Calculated properties

| Crystal | Space group | System | Theory | Remark | Result |
|---|---|---|---|---|---|
| hexagonal La₂O₃ | - | La-site Si (Si_La), net spin 1 μB at charge 0 and 0 μB at charge -1, in a metastable form at charge -1 | HISS | one charge is never the lowest (negative U); depends on the cell's size; such values missed their lab check | vertical optical ionization energy, electron to the conduction band, initial charge state -1 1.15 eV |
| α-Al2O3 | R-3c | interstitial Al, net spin 1 μB at charge 0 and 0 μB at charge -1, in a metastable form at charge 0 | HSE06 | such energies were too low in their lab check | vertical optical ionization energy, electron to the conduction band, initial charge state -1 2.38 eV; vertical transition energy for radiative hole capture, initial charge state -1 5.73 eV |
| zinc-blende GaAs | F-43m | interstitial N, net spin 1 μB at charge 0 and 0 μB at charge -1 | r2SCAN | such energies were too low in their lab check | vertical optical ionization energy, electron to the conduction band, initial charge state -1 0.60 eV; vertical transition energy for radiative hole capture, initial charge state -1 0.35 eV |
| 3C-SiC | F-43m | vacancy of C, net spin 1 μB at charge +1 and 0 μB at charge 0 | HSE06 | such energies were too low in their lab check | vertical optical ionization energy, electron to the conduction band, initial charge state 0 1.12 eV; vertical transition energy for radiative hole capture, initial charge state 0 1.11 eV |
| diamond-cubic Ge | - | interstitial O atom complexed with a substitutional Bi atom (Oᵢ–Bi_Ge), net spin 1 μB at charge 0 and 0 μB at charge -1 | DD-r2SCAN | one charge is never the lowest (negative U); the pair isn't bound at some charges; such values missed their lab check | vertical optical ionization energy, electron to the conduction band, initial charge state -1 0.59 eV; vertical transition energy for radiative hole capture, initial charge state -1 0.11 eV |
| monoclinic HfO₂ | #14 | interstitial F atom complexed with Hf-site Ca (Fᵢ–Ca_Hf), net spin 1 μB at charge -2 and 0 μB at charge -3, in a metastable form at charge -2 | HSE06 | one charge is never the lowest (negative U); the host also self-traps holes; such energies were too low in their lab check | vertical photoionization energy for hole emission from charge state -2 3.59 eV |
| alpha-quartz SiO₂ | - | interstitial B atom (Bᵢ), net spin 0 μB at charge -1 and 1 μB at charge -2, in a metastable form at charge -2 | r2SCAN | such energies were too low in their lab check | vertical optical ionization energy, electron to the conduction band, initial charge state -2 1.30 eV; vertical transition energy for radiative hole capture, initial charge state -2 5.30 eV |
| anatase TiO₂ | #141 | Ti-site Cu (Cu_Ti), net spin 3 μB at charge 0 and 2 μB at charge -1 | HISS | the same atoms are lower as another defect; the host also self-traps holes; such values missed their lab check | vertical photoionization energy for hole emission from charge state 0 2.51 eV |